Calculations on the (001) face of Al7Si5U4 (No. 139) (4 Al termination above 4 Al) with DFT (r2SCAN) yield an E_vac − E_F of 4.0 eV.
Calculations on the (010) face of GePd5 (No. 12) (GePd5 termination above GePd5) with DFT (r2SCAN) yield an E_vac − E_F of 4.9 eV.
Calculations on the (11-20) face of Li2NaO12Ru6 (No. 174) (O termination above O and O) with DFT (r2SCAN) yield an E_vac − E_F of 6.1 eV.
Calculations on the (101) face of Ag2SnTe3 (No. 44) (3 Te termination above Sn) with r²SCAN+rVV10 yield an E_vac − E_F of 5.8 eV.
Calculations on the (110) face of N2Sr (No. 139) (N2Sr termination above N2Sr) with DFT (r2SCAN) yield an E_vac − E_F of 1.8 eV.
With DFT (r2SCAN), we obtain for the (111) face of cubic Laves phase LaRh2 (a half layer of Rh termination above La) an E_vac − E_F of 2.7 eV.
Calculations on the (001) face of GePZr4 (No. 124) (4 Zr termination above GeP) with DFT (r2SCAN) yield an E_vac − E_F of 4.1 eV.
With DFT (r2SCAN), we obtain for the (111) surface of B2 PdBe (Pm-3m) (ending in Pd over Be) an E_vac − E_F of 4.5 eV.
With DFT (r2SCAN), we obtain for the (11-20) surface of Sc3Mg3Rh2 (P-62m) (ending in 2 Mg over 2 Rh) an E_vac − E_F of 3.5 eV.
Calculations on the (110) face of simple cubic Bi (No. 221) (a half layer of Bi termination above Bi) with r²SCAN+rVV10 yield an E_vac − E_F of 4.1 eV. Measurements on Bi (rhombohedral, R-3m) find a work function of 4.34 eV.
Calculations on the (0001) face of P4Ru6Sc (No. 187) (Ru3P3 termination above ScRu3P) with DFT (r2SCAN) yield an E_vac − E_F of 4.9 eV.
Calculations on the (01-12) face of Ba3O9Rh2Ru (No. 160) (a half layer of O termination above BaO) with DFT (r2SCAN) yield an E_vac − E_F of 3.7 eV.
With DFT (r2SCAN), we obtain for the (101) face of TiZn3Zr2 (No. 123) (Zn termination above Zr) an E_vac − E_F of 3.9 eV.
Calculations on the (11-20) face of La5Pb3Ru (No. 193) (La termination above 2 Pb) with DFT (r2SCAN) yield an E_vac − E_F of 3.6 eV.
With DFT (r2SCAN), we obtain for the (001) surface of Y4Ni3Pt (Pm) (ending in Y over Ni and Pt) an E_vac − E_F of 2.5 eV.
With DFT (r2SCAN), we obtain for the (001) surface of La2Ni2Zn3Al (Cm) (ending in half a plane of Zn over La) an E_vac − E_F of 3.4 eV.
With DFT (r2SCAN), we obtain for the (0001) surface of Mg3Nb6O11 (P-3m1) (ending in half a plane of Mg over Mg and 3 O) an E_vac − E_F of 3.2 eV.
With DFT (r2SCAN), we obtain for the (11-20) face of CaPbPd (No. 189) (2 Pb termination above 3 Pd) an E_vac − E_F of 3.8 eV.
With DFT (r2SCAN), we obtain for the (102) face of Al6CaNi (No. 123) (Al termination above 2 Al) an E_vac − E_F of 4.3 eV.
With DFT (r2SCAN), we obtain for the (100) surface of YCo2In (Pmma) (ending in YCoIn over Co) an E_vac − E_F of 3.7 eV.
With DFT (r2SCAN), we obtain for the (001) face of Fe2GaRh4Zn (No. 123) (2 Rh termination above FeGa) an E_vac − E_F of 4.3 eV.
With DFT (r2SCAN), we obtain for the (101) face of GeTi3 (No. 82) (Ge termination above Ti) an E_vac − E_F of 4.1 eV.
Calculations on the (001) face of BiNi2Y5 (No. 140) (a half layer of Bi termination above 2 Y) with DFT (r2SCAN) yield an E_vac − E_F of 3.8 eV.
Calculations on the (001) face of NiS4TiV (No. 74) (Ni termination above V2S4) with DFT (r2SCAN) yield an E_vac − E_F of 5.2 eV.
Calculations on the (110) face of Cu2InLa2 (No. 127) (Cu termination above La2Cu2) with DFT (r2SCAN) yield an E_vac − E_F of 3.8 eV.
With DFT (r2SCAN), we obtain for the (112) face of AgBa2In4Pd3 (No. 115) (PdIn termination above Ba2PdAgIn2) an E_vac − E_F of 3.4 eV.
With DFT (r2SCAN), we obtain for the (0001) face of As2CuZr6 (No. 189) (Zr3Cu termination above Zr3As2) an E_vac − E_F of 3.4 eV.
Calculations on the (101) surface of Ca2MgRh4Ge3 (P-4m2) (ending in MgRh over RhGe) with DFT (r2SCAN) yield an E_vac − E_F of 4.0 eV.
With DFT (r2SCAN), we obtain for the (111) face of Ge2Pd (No. 225) (Ge termination above Pd) an E_vac − E_F of 4.5 eV.
With DFT (r2SCAN), we obtain for the (010) surface of orthorhombic OsB2 (Pmmn) (ending in half a plane of Os over B) an E_vac − E_F of 4.3 eV.
With DFT (r2SCAN), we obtain for the (110) surface of Sc2AuZn (P4/mmm) (ending in 2 Sc over AuZn) an E_vac − E_F of 3.4 eV.
Calculations on the (100) face of cubic Laves phase Ir2La (a half layer of Ir termination above La) with DFT (r2SCAN) yield an E_vac − E_F of 3.5 eV.